DFT results

## B1 sodium hydride
DFT (r2SCAN) results
enthalpy of formation: -0.29 eV per atom
observed: formation enthalpy = -13.6 kcal/mol (298 K)

## LiPdAl2 (Fm-3m)
DFT (r2SCAN) results
enthalpy of formation: -0.65 eV per atom

## TlC₂O₂ (C2/m)
DFT (r2SCAN) results
enthalpy of formation: -0.63 eV per atom

## Li₃Lu₃Si₂C (P6̄2m)
DFT (r2SCAN) results
enthalpy of formation: -0.42 eV per atom